Q: What does PBEsol give for the band of the O-H stretch of hydrogen-bonded OH bonded to Si (one mode per cell) at the reacting site before the step O-H* + O-Ru(EtCp)* → (O)2Ru* + EtCpH (earlier: Ru(EtCp)(dmpd) binds at O-H and loses dmpd as Hdmpd; dmpd = 2,4-dimethylpentadienyl) on amorphous SiO2 surface carrying 4.1 × 10¹⁴ OH/cm² (1.5 nm² per periodic cell) (remark: such values missed their lab check in r2SCAN+rVV10; one small patch, and a learned potential made the glass)?
A: The band position (harmonic approximation) is 2520 1/cm.